Simulation summary

AM05+U run on RbLiZnO₂ in I-4m2, #119 finished: ε∞ (isotropic average) = 3.365, long-wavelength index of refraction (isotropic average) = 1.834, linear birefringence (e-ray index minus o-ray index) = -0.069
DFT (PBEsol) run on TaVC in Cm, #8 finished: DOS within ~0.2 eV of EF = 0.482 states/eV per atom, Voigt–Reuss–Hill shear modulus = 136.5 GPa, polycrystalline Young's modulus (Hill) = 350.2 GPa, Poisson's ratio νH in the Hill approximation = 0.283, isotropic aggregate VP = 6.378 km s⁻¹, transverse wave speed cT in a polycrystalline solid = 3.509 km s⁻¹
r2SCAN meta-GGA run on ScZr₂N₃ in P-3m1, #164, on the lattice of YZr2N3 (remark: without LO-TO splitting) finished: ω_max(Γ) = 472 cm^-1
HSE06 hybrid DFT run on Cu₃Ni₄Ge₂ in P-3m1, #164 finished: calculated E_gap = 0.00 eV
HSE06 hybrid DFT run on MgHgZn₃S₅ in R3m, #160 finished: lattice parameter a = 3.932 Å, cell parameter along the c axis = 48.50 Å, density = 4.459 g/cm³, average nearest-neighbor distance = 2.379 Å
PET-OMat-S (machine-learned potential) run on Y₂SbSe in R-3m, #166 finished: formation energy = -1.48 eV atom⁻¹
DFT (PBEsol) run on KLiS in P4/nmm, #129, on the lattice of RbLiS finished: CBM effective mass = 0.33 m_e
r2SCAN meta-GGA run on AgPN2 in I-42d, at 4 GPa finished: lattice parameter a = 4.836 Å, cell parameter along the c axis = 7.400 Å, density = 6.402 g/cm³, average nearest-neighbor distance = 1.820 Å, shortest bond length from N to its first coordination sphere = 1.635 Å, first-shell N bond distance (max.) = 1.635 Å
DFT (PBEsol) run on HfZrMn₄ in F-43m, #216, +0.5% uniaxial strain along [110] finished: magnetic moment per atom = 0.45 μB/atom
DFT-LDA run on SnGe₂N₄ in Imma, #74 (remark: doubtful: it includes the strain energy of another functional's geometry) finished: formation energy = -0.18 eV atom⁻¹
AM05 run on CaPd₂Zn₂ in I4/mmm, #139 finished: V/N = 18.3 Å³/atom
M06-SX run on CsAlO₂ in I-42d, #122, on the lattice of RbAlO2 finished: calculated minimum vertical band gap = 7.509 eV
optB88-vdW run on NbRu₃ in I4/mmm, #139 finished: DOS within ~0.2 eV of EF = 1.095 states/eV per atom, mean Fermi velocity ⟨vF⟩ = 4.534 10⁵ m/s, relative total energy (P63/mmc phase taken as zero) = 49.16 meV per atom
HSE06 hybrid DFT run on MgMnPt2 in Pmmm, +2.25% uniaxial strain along [110] finished: magnetic moment per atom = 0.00 μB/atom
r2SCAN meta-GGA run on B11 TiAu in P4/nmm (remark: without LO-TO splitting) finished: ω_max(Γ) = 288 cm^-1
rVV10 run on Ge2Sn3S4Se6 in P3m1 finished: lowest zone-centre optic mode frequency (negative when imaginary) = 13.07 cm^-1
TM run on TaGeSi in F222, #22 finished: formation energy = -0.47 eV atom⁻¹
r2SCAN meta-GGA run on HfSn3O8 in C2/m finished: bulk elastic modulus = 214 GPa
r2SCAN meta-GGA run on CaAl3 in Fm-3m, on the lattice of CaMg3 (remark: doubtful) finished: DOS within ~0.2 eV of EF = 0.643 states/eV per atom, mean Fermi velocity ⟨vF⟩ = 8.257 10⁵ m/s
PBE0 run on rock-salt TlCl in Fm-3m, #225 finished: calculated E_gap = 3.65 eV [measured: TlCl (CsCl structure, Pm-3m): band gap = 3.25 eV (4.2 K, indirect, X6+ to R6-)]
r2SCAN meta-GGA run on V3W5 in Im-3m finished: formation energy = -0.09 eV atom⁻¹
DFT (PBEsol) run on AuInTe2 in R3m finished: Debye temperature (elastic) = 135.7 K
r2SCAN meta-GGA run on CaZn3Ga in I4mm, on the lattice of SrZn3Ga finished: average nearest-neighbor distance = 2.705 Å, ⟨d⟩ from the Ca site to its 16 NNs = 3.377 Å
r2SCAN meta-GGA run on CdSbP in P1 finished: lattice parameter a = 4.776 Å, b-axis length = 6.252 Å, cell parameter along the c axis = 6.266 Å, density = 5.466 g/cm³, average nearest-neighbor distance = 2.470 Å, average distance from Cd to its 4 nearest neighbors = 2.789 Å